First-principles data

Calculations on N-on-O substitutional defect near the amorphous HfO2/amorphous InGaZn4O7 heterointerface (z = 2.9 Å into a-InGaZn4O7 (z = 0 at interface 2), bonding neighbors: 1 Ga, 3 Zn) with TASK (remark: one site in one model; a metastable level in HSE06; the glass itself may hold the carrier; includes a wider rearrangement of the stack; not converged with the cell's size; its depth differs with its charge; the same calculation in HSE06 missed its lab check) yield an ε(+3/+2) − E_VBM, a-InGaZn4O7 of 1.29 eV and an ε(+1/0) − E_VBM, a-InGaZn4O7 of 1.44 eV.

Calculations on carbon interstitial near the heterointerface of an amorphous Al2O3 film on amorphous InGaZn4O7 (at a depth of 2.0 Å in amorphous Al2O3 from interface 2, first shell of 1 Al + 2 O for defect charge +2 and 2 Al + 1 O for 0) with TASK (remark: one site in one model; a metastable level in HSE06; not converged with the cell's size; the same calculation in HSE06 missed its lab check) yield an ε(+1/0) − E_VBM, a-InGaZn4O7 of 2.00 eV.